Simulation summary

Q: What does r²SCAN give for B₃CoHf [Cmcm]?
A: The volume is 9.1 Å³ per atom.

Q: What does r²SCAN give for AgIn₇La₂ [P4mm]?
A: The formation energy is -0.43 eV per atom.

Q: What does r²SCAN give for Co₆FeSi₃ [P2₁/m]?
A: The mean Bader charge (Fe) is 0.42 e, the mean Bader charge (Co) is -0.28 e and the mean Bader charge (Si) is 0.42 e.

Task: estimate the r²SCAN result for As₇GeTi₄ [Pm].
Answer: shear modulus 81.4 GPa, Young's modulus 199 GPa, Poisson ratio 0.22, density 6.51 g/cm³, hydrostatic bulk modulus 118 GPa and universal anisotropy index 0.09

Q: What does r²SCAN give for GeO₄PbRb₂ [Pmmn]?
A: The volume is 19.3 Å³ per atom.

Task: estimate the r²SCAN result for Au₂MnPd [P4/mmm].
Answer: unscreened plasma energy of free electrons 5.95 eV, least unscreened plasma energy over polarisations 5.84 eV, plasmonic quality −ε1/ε2 at 633 nm 0.22, sunlight absorbed by an opaque piece 39 %, daylight through a 10 nm film 28 % and width of hyperbolic range 0.00 eV

Q: What does r²SCAN give for ClLa₄O₈P [Pmn2₁]?
A: The formation energy is -3.48 eV per atom.

Q: What does r2SCAN+U give for Co₂O₈PbV₂ [I4₁cd]?
A: The field gradient Vzz (Pb) is -9.84 ×10²¹ V/m², the field gradient's asymmetry (Pb) is 0.94, the field gradient Vzz (Co) is 9.99 ×10²¹ V/m², the field gradient's asymmetry (Co) is 0.24, the quadrupole coupling size (Co) is 101 MHz and the highest NQR line (Co) is 21.6 MHz.